First-principles data

r²SCAN+rVV10 run on MnNiP in #189, substitutional S on the P site (SP) (next to 6 Mn and 3 Ni), 1 in every 9 substituted finished: density of states within about 0.4 eV of the Fermi level = 0.562 states/eV per atom, spin polarisation near the Fermi level = -18.94 %, net spin moment of the cell = 26.7 μB, largest spin moment on one atom = 2.950 μB
DFT (PBEsol) run on Sc2ZrAs2S2 in #47, substitutional N on the S site (NS) (next to 2 Sc and 2 Zr), 1 in every 8 substituted finished: density of states within about 0.4 eV of the Fermi level = 0.363 states/eV per atom
PBE+D3(BJ) run on TiSnTe4 in P3m1 finished: density of states within about 0.4 eV of the Fermi level = 0.607 states/eV per atom
rSCAN run on Sb2AsS2 in #12 finished: density of states within about 0.4 eV of the Fermi level = 0.027 states/eV per atom
DFT (r2SCAN) run on MgCuAl2 in Cmcm, Fe substituting for Cu, 1 in 8 finished: density of states within about 0.4 eV of the Fermi level = 0.342 states/eV per atom
GFN1-xTB (tight binding) run on TaMo3Se8 in P-6m2, neutral Se vacancy (site 3 of 4), 36-atom cell finished: density of states within about 0.4 eV of the Fermi level = 0.330 states/eV per atom
DFT (r2SCAN) run on LuNi2 Laves phase in #227, substitutional Sc on the Lu site (ScLu), 25% Sc doping finished: density of states within about 0.4 eV of the Fermi level = 0.702 states/eV per atom
DFT (PBEsol) run on CoNiB2 in #38 (remark: doubtful: the average over energy may be far from the value at the Fermi level itself, and can even change the other way) finished: density of states within about 0.4 eV of the Fermi level = 0.474 states/eV per atom
DFT (r2SCAN) run on Ti2HfCN2 in #156 finished: density of states within about 0.4 eV of the Fermi level = 0.338 states/eV per atom
DFT (PBEsol) run on hexagonal Pd2Ge in #189 finished: density of states within about 0.4 eV of the Fermi level = 0.238 states/eV per atom
DFT (r2SCAN) run on W2V2S7Se in #6 finished: density of states within about 0.4 eV of the Fermi level = 0.416 states/eV per atom
DFT (PBE) run on NbMo3C2N2 in #156, substitutional O on the N site (ON) (next to 3 Mo and 3 Nb), biaxial ε_∥ = +1.2% on (0001), doping level 1/8 finished: density of states within about 0.4 eV of the Fermi level = 0.332 states/eV per atom
DFT (r2SCAN) run on Hf2VNbN4 in Pmm2 finished: density of states within about 0.4 eV of the Fermi level = 0.397 states/eV per atom
MS2 run on GeFe2O4 in #141, substitutional Sb on the Ge site (SbGe), 1 in every 4 substituted finished: density of states within about 0.4 eV of the Fermi level = 0.338 states/eV per atom, spin polarisation near the Fermi level = -80.51 %, net spin moment of the cell = 32.01 μB, largest spin moment on one atom = 3.651 μB
DFT (r2SCAN) run on NbSSe in #6, substitutional Bi on the Nb site (BiNb) (next to 2 S and 4 Se), 25% Bi doping finished: density of states within about 0.4 eV of the Fermi level = 0.407 states/eV per atom
DFT-LDA run on HgBa2CuO4 in #123, substitutional Sb on the Hg site (SbHg), 1 in every 4 substituted (remark: doubtful) finished: density of states within about 0.4 eV of the Fermi level = 0.170 states/eV per atom